Calculated properties

When the (Si_C–Mg_Si) defect complex in 4H-carborundum (P63mc) (on the quasi-cubic site of C and the quasi-cubic site of Si, net spin 0 μB at charge 0 and 1 μB at charge -1) is calculated with r²SCAN (remark: such values missed their lab check), the emission FWHM at 0 K for electron capture in charge state 0 is 0.34 eV and the photoluminescence linewidth at 0 K for recombination of a valence-band hole with the defect in charge state -1 is 0.32 eV. When WSSe bilayer on the AbA BcB-to-AbA CaC sliding path, upper layer S-W-Se and lower layer Se-W-S (bottom to top) (under a vertical pressure of 4 GPa, sites lettered from the bottom, anions in capitals) is calculated with LDA (remark: not checked against measurements), the shear domain wall energy (Frenkel-Kontorova model) is 1.695 eV/nm, the Frenkel-Kontorova tensile soliton energy is 2.660 eV/nm and the domain wall (DW) width (tensile type, Frenkel-Kontorova estimate) is 3.86 nm. When interstitial Rh in amorphous LaAlO3 (Fermi level at mid-gap) is calculated with HSE06 on r2SCAN geometries (remark: not checked against measurements; a learned potential made the glass), the energetically favoured charge state is 1 e. When an ordered monolayer of the alkyne C14H26 (C-H* + R-C≡CH → C-CH=CHR*, R = dodecyl) on H-passivated diamond(111) surface, with every outermost C atom capped by one H (5.21 molecules per nm², 2 per cell) is calculated with rev-vdW-DF2 (remark: this kind of calculation missed its lab check; such tilts were far too large), the average tail tilt angle from the surface normal is 26 °. When a Zn atom (in C2H5Zn; bonded to C, and to 3 Co of the surface) of the adsorbed product of the step ZnEt2 → ZnEt* + Et* on bare Co(0001) surface (coverage 1.19 per nm²) is calculated with r2SCAN ΔSCF on r2SCAN+rVV10 geometries (remark: not checked against measurements; the product may have lower forms), the work-function-corrected Zn 2p3/2 core-level shift relative to Zn bonded to 2 C in gaseous ZnEt2 (adsorbate-free surface Φ added) is -2.22 eV, the initial-state part of the Zn 2p3/2 shift (relative to Zn bonded to 2 C in gaseous ZnEt2, after adding the adsorbate-free surface's work function) is 0.83 eV and the final-state (screening) part of the Zn 2p3/2 shift (relative to Zn bonded to 2 C in gaseous ZnEt2, after adding the adsorbate-free surface's work function) is -3.05 eV. We ran ωB97M-V/SMD//B3LYP-D4 on scission of the Hf–O linkage in Hf(OH)3–OY(OH)2(H2O) (cluster representing doped or mixed HfO2) by the OH⁻ anion in water (3 further explicit waters, etchant at 1 mol/L, hydrolysis) (remark: this method missed its lab check; includes the metal's uptake of water; the metal may hold too few waters; forms with a further bridge, which can be much lower, were left out) and found that its reactant-complex free energy at 25 °C, referenced to the free reactants is -141.0 kJ mol⁻¹, its Gibbs energy of activation Δ‡G from separated reactants (hafnium–oxygen bond cleavage, T = 25 °C) is -76.6 kJ mol⁻¹ and its relative Gibbs energy of the post-reaction complex (25 °C, separated reactants as zero) is -100.0 kJ mol⁻¹. When a Zn adatom on Cu(100) is calculated with GGA-PBEsol (remark: the same calculation in r2SCAN+rVV10 missed its lab check on metal adatoms), the energy change on adsorbing an isolated atom on the surface (negative if bound) is -1.629 eV. We ran HSE on the point defect Nb_In in zinc blende indium(III) antimonide (with the pure elements as reservoirs) (remark: an unsure finite-size correction; a hybrid suits this metal reservoir poorly; not checked against measurements) and found that its defect formation energy at mid-gap is 1.84 eV, its equilibrium charge state for a mid-gap Fermi level is 0.00 e and its charge-state 0 formation energy (EF at the VB maximum) is 1.84 eV. When the reaction Mo(CH2CHCH2)Cp(CO)2* → MoCp(CO)2* + CH2CHCH2* on Mo(111) is calculated with optB88-vdW//rev-vdW-DF2 (remark: the same calculation in rev-vdW-DF2 missed its lab check; the barrier may be far too high, as the path may not begin at the reactant's lowest pose), the transition-state energy relative to the adsorbed reactant is 1.19 eV. When the β-Si3N4 (10-10) facet taken from the bare state to a loading of 0.8 adsorbed HBr per nm² (1.32 nm² cell) is calculated with r2SCAN+rVV10 (remark: a rebuilt layer, which a real surface needn't reach), the number of severed backbonds in the slab cell is 1. When the point defect Cd_Si in MoSi2 (moly disilicide) (I4/mmm) is calculated with RPBE on r2SCAN geometries (remark: not checked against measurements; may not be converged with the cell's size), the dissolution energy of Cd with elemental bulk Cd and Si as reference states is 2.70 eV. We ran DD-PBE0 on HSE06 geometries on the (V_Si–Sn_Ge) defect complex in zinc blende SiGe (an ordered alloy, charge +1, spin 1/2, about Cs symmetry, nucleus: Si with 4 Ge at 2.39 to 2.42 Å, 6.01 Å from the atom with the most spin, mean of 2 alike) (remark: sensitive to the k-mesh; the isotropic part lacks core polarization) and found that its Fermi-contact hyperfine coupling a for silicon-29 is -2.90 MHz and its A_dip(²⁹Si) (A∥ = A_iso + 2A_dip) is -3.04 MHz. When the reaction Ge-H* + InMe3 → Ge-InMe2* + CH4 (ligand exchange on a hydrogen-ended surface) on Ge(111), with one H on each top Ge atom (1.25 nm² cell) is calculated with r2SCAN+rVV10, the transition-state interatomic distance of the H–C bond made in the reaction is 1.65 Å, the transition-state interatomic distance of the In–Ge bond made in the reaction is 3.09 Å, the d(Ge–H) at the TS (bond cleaved) is 1.83 Å, the d(In–C) at the TS (bond cleaved) is 2.36 Å and the lower bound on the TS imaginary frequency is 1033 cm-1. When the gas-phase ligand-exchange reaction IrH2F4 + AlH3 → IrH3F3 + AlH2F is calculated with r2SCAN-D4//ωB97X-D3(BJ) (remark: not checked against measurements; a species has a lower, rearranged form; strong spin-orbit coupling is left out; a species is a high-lying quartet, not what would really form), the ΔH of reaction at 298 K is -135.4 kJ mol⁻¹. We ran r2SCAN molecular dynamics on the recoil ejection of Cl from the surface of reconstructed amorphous InGaZnO4 with OH, plus 0.9 HCl per nm² (kick along the outward normal to the Cl atom, which has 1 Cl-In bond to the surface and is outermost, 1.16 nm² cell at 0 K, one trajectory after a recoil of 4.817 eV) (remark: a learned potential made the glass) and found that its magnetisation integrated within the Cl's atomic spheres at t = 10.3 fs is 0.00 μB, its magnetisation integrated within the Cl's atomic spheres at t = 22.3 fs is 0.00 μB, its magnetisation integrated within the Cl's atomic spheres at t = 34.3 fs is 0.00 μB, its magnetisation integrated within the Cl's atomic spheres at t = 47.8 fs is 0.00 μB and its magnetisation integrated within the Cl's atomic spheres at t = 62.8 fs is 0.00 μB. We ran LAK with a full core hole on r2SCAN geometries on an O atom (neighbours Ga at 1.87 Å (which has 4 O), Ga at 1.93 Å (4 O), Ga at 2.01 Å (4 O); 1.69 Å from the defect) at an O vacancy (charge +2; the missing O was bonded to 3 Ga; nearest metals Ga at 1.7 Å, Ga at 2.1 Å, Ga at 2.2 Å, Ga at 2.4 Å and Ga at 3.2 Å) in a-In-Ga-O (cation ratio In:Ga = 1:5) (1 eV broadening, energy scale calibrated to ZnO's measured peak) (remark: such values missed their lab check; a learned potential made the glass) and found that its X-ray absorption onset E_onset at the O K edge (0.25 Mb criterion) is 532.74 eV, its centre of gravity of the oxygen K-edge X-ray absorption spectrum over 528–548 eV is 538.34 eV, its energy of the 1st of 3 peaks in the oxygen K-edge X-ray absorption spectrum is 534.5 eV, its O K-edge XAS peak position (peak 2 of 3) is 537.5 eV and its O K-edge absorption peak energy (3rd of 3 peaks) is 542.3 eV. We ran RPBE on r2SCAN geometries on the point defect Ti_i in Nb4N3 (I4/mmm) (remark: not checked against measurements) and found that its heat of solution of Ti from bulk titanium is 5.46 eV. When the gas-phase reaction CuCl → Cu + Cl is calculated with a collision-limit estimate on CCSD(T)//PBE0-D3(BJ) with Lindemann falloff (remark: not checked against measurements; the program warned about an electronic state), the log10(k_max / s⁻¹) at 300 °C in 100 Pa N2, with k_max an upper bound on the rate constant is -26.0. When the etch step *SH + *SH → *S + H2S(g) (H2S forming from SH and a neighbouring SH; once the site has reacted with 2 HCl) on bare zinc-blende ZnS(110) (1.22 nm² cell) is calculated with HSE06-D3(BJ)//r2SCAN+rVV10 (remark: not checked against measurements; a higher saddle may lie on the way; a spin crossing wasn't calculated; other bonds change too; the initial surface may have a lower form; the path doesn't form the gaseous product; the saddle covers only a later part of the step; the saddle covers only part of the step), the ETS − E_products(ads) is 0.95 eV. When S occupying an interstitial site under the Al-terminated (110) surface of gamma-TiAl (indices of the four-atom cell, 1.5 S atoms/nm², most stable site 2.15 to 5 Å deep) is calculated with rev-vdW-DF2 (remark: metastable, as a structure with a displaced host atom lies lower), the largest atomic displacement in the host lattice is 0.39 Å and the E_strain(host) is 1.98 eV. When an O atom (bonded to 3 Ga; 2.67 Å from the defect) at an O vacancy holding one H (charge -1; as H on metal; the missing O was bonded to 3 Ga; nearest metals Ga at 1.4 Å, Ga at 1.5 Å, Ga at 2.6 Å, Ga at 2.8 Å and Ga at 3.4 Å) in Ga2O3 in the amorphous phase is calculated with r²SCAN (remark: such values missed their lab check; a learned potential made the glass; the structure isn't a minimum in HSE06; metals trap two of the electrons), the nuclear quadrupole coupling constant C_Q of ¹⁷O is 5.50 MHz and the electric field gradient asymmetry parameter is 0.41. We ran r²SCAN on an O atom (bonded to 1 Ga and 3 Zn; to 1 Ga and 2 Zn without the defect; 3.51 Å from the defect) at interstitial H (charge -1; as a hydroxyl; nearest metals Zn at 2.4 Å, Zn at 2.5 Å, Zn at 2.6 Å, Zn at 2.6 Å and Ga at 3.2 Å) in a-Ga-Zn-O (cation ratio Ga:Zn = 1:2) (remark: such values missed their lab check; a learned potential made the glass; metals trap two of the electrons, and in HSE06 such forms are almost never as stable as charge +1; includes a lasting rearrangement of the glass) and found that its nuclear quadrupole coupling constant C_Q of ¹⁷O is -2.36 MHz and its electric field gradient asymmetry parameter is 0.66. When an In atom (bonded to 5 O and 1 H; to 5 O without the defect; 2.26 Å from the defect) at interstitial H (charge -1; as H on metal; nearest metals Zn at 1.7 Å, In at 1.9 Å, In at 2.3 Å, In at 3.1 Å and In at 3.4 Å) in a-In-Zn-O (cation ratio In:Zn = 5:1) is calculated with r²SCAN (remark: such values missed their lab check, which had only other elements; a learned potential made the glass; usually not the lowest form at this charge), the indium-115 quadrupolar coupling C_Q is 192 MHz and the electric field gradient asymmetry parameter is 0.27. We ran r2SCAN with a full core hole on an O atom (neighbours Zn at 1.92 Å (which has 4 O), Zn at 2.04 Å (4 O), Ga at 2.08 Å (4 O), In at 2.12 Å (5 O); 2.49 Å from the defect) at an O vacancy (charge 0; the missing O was bonded to 2 Ga and 2 Zn; nearest metals Ga at 1.5 Å, Ga at 1.6 Å, Zn at 2.5 Å, Zn at 2.8 Å and Zn at 3.3 Å) in a-InGaZnO (In:Ga:Zn = 1:1:4) (1 eV broadening, energy scale calibrated to ZnO's measured peak) (remark: such values missed their lab check; a learned potential made the glass; includes a lasting rearrangement of the glass) and found that its X-ray absorption onset E_onset at the O K edge (0.25 Mb criterion) is 531.49 eV, its centre of gravity of the oxygen K-edge X-ray absorption spectrum over 528–548 eV is 538.61 eV, its energy of the 1st of 3 peaks in the oxygen K-edge X-ray absorption spectrum is 533.9 eV, its O K-edge XAS peak position (peak 2 of 3) is 535.5 eV and its O K-edge absorption peak energy (3rd of 3 peaks) is 538.8 eV. We ran HSE06 on r2SCAN geometries on an O atom (bonded to 1 In, 1 Ga and 1 Zn; to 1 In, 1 Ga and 2 Zn without the defect; 3.19 Å from the defect) at an O vacancy (charge +2; the missing O was bonded to 2 In and 1 Ga; nearest metals Ga at 2.2 Å, In at 2.3 Å, In at 2.4 Å, Zn at 3.0 Å and In at 3.0 Å) in a-InGaZnO (In:Ga:Zn = 4:1:1) (remark: such values missed their lab check; a learned potential made the glass; includes a lasting rearrangement of the glass) and found that its nuclear quadrupole coupling constant C_Q of ¹⁷O is 4.80 MHz. We ran finite-field PBEsol on those unreacted Si-H bonds that were held in place (8 per cell) around the step SiH3Cl(g) → SiH3* + Cl* (at two bonded surface atoms (bare Si and bare Si)) on otherwise hydrogen-covered silicon (110) face (1.3 nm² cell) (remark: not checked against measurements; each bond is taken as a local mode) and found that its pre-reaction IR intensity summed over their stretching modes, with the field perpendicular to the surface is 59 km/mol. We ran HSE06 ΔSCF on r2SCAN+rVV10 geometries on an F atom (bonded to C; one of 2 alike) of intact adsorbed hexafluorobutadiene on hydroxylated m-ZrO2(-111) at a bridging OH coverage of 4.5 nm⁻² (coverage 0.75 per nm²) (remark: not checked against measurements) and found that its EB(F 1s) minus EB of F bonded to C in gaseous C4F6 (F–C 1.31 Å) is -1.74 eV. We ran LAK on r2SCAN geometries on a Zn atom (bonded to 4 O at 1.86 to 2.11 Å) in amorphous In-Zn oxide (In:Zn = 2:1) (defect-free, quenched sample 6) (remark: such values missed their lab check; a learned potential made the glass) and found that its electric quadrupole interaction constant C_Q(⁶⁷Zn) is -36.1 MHz. When the etch step *RuO2 + *F → RuO2F(g) (the Ru is an adatom, and takes F from the terrace) on Ru(10-10) at a terrace loading of 9.8 F/nm² (0.92 nm² cell) is calculated with rev-vdW-DF2//r2SCAN+rVV10 (remark: not checked against measurements; its electronic state is in doubt; r2SCAN+rVV10's magnetism here may be an artefact), the Ea is 0.07 eV and the ETS − E_products(ads) is 0.05 eV. We ran r2SCAN with semicore states on a Zn atom (bonded to 4 O at 1.93 to 2.02 Å) in a-InGaZnO (In:Ga:Zn = 1:2:1) (defect-free, quenched sample 6) (remark: such values missed their lab check; a learned potential made the glass) and found that its electric quadrupole interaction constant C_Q(⁶⁷Zn) is -14.5 MHz. When the reaction Al(acac)Cl* → Al(acac)* + Cl* on Al/Cu-terminated η2-CuAl(001) (axes b < c < a) (acac: acetylacetonate) is calculated with harmonic transition-state theory on r2SCAN+rVV10//rev-vdW-DF2 (remark: the same calculation in rev-vdW-DF2 missed its lab check on barriers), the log10 k_fwd (s⁻¹) at 200 °C is 3.1, the log10 k_fwd (s⁻¹) at 300 °C is 4.8, the log10 k_fwd (s⁻¹) at 400 °C is 5.9 and the common logarithm of the rate constant of the back reaction in s⁻¹ per site, at 300 °C and unit coverages is 11.0. We ran ωB97M-V/SMD//B3LYP-D4 on the aqueous oxidation of the Ge-Ge bond of Ge(GeH3)2(OH)-GeH3 (a cluster model of germanium) by ClO⁻ (3 further explicit waters, etchant at 1 mol/L, one-step oxidation) (remark: this method missed its lab check; only the oxidant's O transfer was searched, and its Cl transfer may be much faster; ωB97M-V's barriers for Ge and SiGe are far above those from measured etch rates) and found that its ΔE‡_elec(gas) contribution to ΔG‡ (25 °C) is -57.2 kJ mol⁻¹, its ΔΔG‡_solv (continuum model, 25 °C) is 76.8 kJ mol⁻¹, its ZPE part of the Gibbs barrier (25 °C) is 9.0 kJ mol⁻¹, its thermal enthalpy component of the free energy barrier at 25 °C is -2.1 kJ mol⁻¹ and its entropic barrier −TΔS‡ at 25 °C is 63.5 kJ mol⁻¹.